Simulation summary

a 5-atom Fe cluster on monolayer MoTe2 (lowest form found, unreacted with the surface) was studied in r²SCAN+rVV10 (remark: this method missed its lab check; rests on an intact structure that is metastable against reacting with the surface), where its energy to split into adsorbed clusters of 3 and 2 atoms equals 0.89 eV.
5-atom Pt cluster on CH3-covered Si(111) with full coverage of one CH3 on each top-layer Si atom (lowest-lying isomer found, unreacted with the support) was studied in rev-vdW-DF2 (remark: the same calculation in r2SCAN+rVV10 missed its lab check; includes a change of depth between the clusters; a larger cell may hold a lower, longer shape; rests on an intact structure that is metastable against reacting with the surface), where its energy to split into adsorbed clusters of 3 and 2 atoms equals 2.37 eV.